crystal & symmetry & system & theory & remark & result \\
\hline
disilicon dinitride oxide & Cmc2$_1$, no. 36 & +1.6% (100) biaxial strain & OFR2 & - & ΔE vs. the undeformed cell 4.899 meV/atom; ⟨σ$_∥$⟩ (tension positive) 4.402 GPa \\
HgZn2CdSSe3 & Cm & -1.5% biaxial strain in the (001) plane & Stillinger-Weber (force field) & - & ΔE vs. the undeformed cell 3.523 meV/atom; ⟨σ$_∥$⟩ (tension positive) -1.532 GPa \\
LiAgGa2S4 & I-42m & +1.2% biaxial strain in the (001) plane & DFT-LDA & - & ΔE vs. the undeformed cell 1.504 meV/atom; ⟨σ$_∥$⟩ (tension positive) 1.004 GPa \\
AlBP$_2$ & Pmn2$_1$, no. 31 & uniaxial strain ε = +0.8% along [001] & DFT-LDA & - & ΔE vs. the undeformed cell 0.640 meV/atom; stress along the uniaxial loading direction (positive for tension) 1.708 GPa \\
ZnAl$_4$As$_4$S & R3m, no. 160 & +0.8% (0001) biaxial strain & DFT (PBEsol) & - & ΔE vs. the undeformed cell 1.350 meV/atom; ⟨σ$_∥$⟩ (tension positive) 1.206 GPa \\
lithia & Pnma, no. 62 & uniaxial strain ε = +1% along [010] & DFT (r2SCAN) & - & ΔE vs. the undeformed cell 0.378 meV/atom; stress along the uniaxial loading direction (positive for tension) 1.583 GPa \\
InGa$_2$BSb$_3$P & Cm, no. 8 & +2% (010) biaxial strain & CAM-B3LYP & doubtful: the cell isn't fully relaxed & ΔE vs. the undeformed cell 10.49 meV/atom; ⟨σ$_∥$⟩ (tension positive) 3.216 GPa \\
Ag$_8$SF$_6$ & R$\bar{3}$, no. 148 & under biaxial strain of +1.5% in the (10$\bar{1}$0) plane, other dimensions fixed & DFT (PBEsol) & - & ΔE vs. the undeformed cell 3.146 meV/atom; ⟨σ$_∥$⟩ (tension positive) 2.079 GPa \\
NbNi$_4$Ga & C2/m, no. 12 & +2% (010) biaxial strain & SevenNet-0 (machine-learned potential) & - & ΔE vs. the undeformed cell 3.016 meV/atom; ⟨σ$_∥$⟩ (tension positive) 1.843 GPa \\
half-Heusler TiPtGe & F-43m & -1% uniaxial strain along [111] & rMS-RPBEl & - & ΔE vs. the undeformed cell 1.106 meV/atom; stress along the uniaxial loading direction (positive for tension) -1.971 GPa \\
Cs2LiInCl6 & P-3m1 & +0.75% uniaxial strain along [1-100] & DFT (r2SCAN) & - & ΔE vs. the undeformed cell 0.125 meV/atom; stress along the uniaxial loading direction (positive for tension) 0.183 GPa \\
Ag$_2$GeS$_2$Te & Cmc2$_1$, no. 36 & +4.5% [010]/[001] shear strain & DFT (r2SCAN) & - & ΔE vs. the undeformed cell 2.178 meV/atom; τ$_{shear}$ 0.613 GPa \\
Si$_4$C$_3$Ge & P$\bar{4}$3m, no. 215 & +1.5% (001) biaxial strain & DFT (PBEsol) & - & ΔE vs. the undeformed cell 5.025 meV/atom; ⟨σ$_∥$⟩ (tension positive) 4.239 GPa \\
Rb2ZnGeSe4 & I-42m & -2% biaxial strain in the (100) plane & DFT (PBEsol) & - & ΔE vs. the undeformed cell 4.429 meV/atom; ⟨σ$_∥$⟩ (tension positive) -1.336 GPa \\
dilithium peroxide & P$\bar{6}$2m, no. 189 & uniaxial strain ε = +3% along [1$\bar{1}$00] & optB88-vdW & - & ΔE vs. the undeformed cell 3.382 meV/atom; stress along the uniaxial loading direction (positive for tension) 4.247 GPa \\
InSn & P4/mmm, no. 123 & uniaxial strain ε = -1% along [100] & DFT (PBEsol) & doubtful: the k-mesh, or the interpolation on it, may be too coarse & ΔE vs. the undeformed cell 0.610 meV/atom; stress along the uniaxial loading direction (positive for tension) -0.878 GPa \\